Calculated properties

Measurements on GeO2 (rutile, P42/mnm) find a band gap of 4.68 eV. According to HISS, GeO2 in Pa-3 has a calculated smallest direct gap of 4.373 eV.

According to vdW-DF-cx, B1 ScSe has a formation energy of -1.68 eV atom⁻¹.

At the DFT (r2SCAN) level, Ga1 Pd1 Sc1 in Cmcm, No. 63 shows a calculated electronic band gap of 0.00 eV.

Experimentally, unstrained AlAs (zincblende, F-43m) has a static permittivity of 10.1 (300 K). According to r2SCAN+D4, zinc-blende AlAs in F-43m (+2% biaxial strain in the (111) plane, other dimensions held) has a static dielectric constant κ of 10.5.